DFT results

Cu2HgBr3I in P1; DFT-r2SCAN; effective mass of electrons: 0.24 m0